Simulation summary

near-interface H interstitial in the o-Hf0.5Zr0.5O2(100)/a-SiO2 stack, 4.1 Å into the orthorhombic Hf0.5Zr0.5O2 from interface 1, bonded to 1 O at charge +1, bonded to 1 Hf + 1 Zr at charge -1 by r²SCAN (remark: one site in one model; shallow levels aren't counted) → favoured charge state with the Fermi level at the valence band edge of orthorhombic Hf0.5Zr0.5O2 1 e, most stable charge state for E_F at the conduction band minimum of orthorhombic Hf0.5Zr0.5O2 -1 e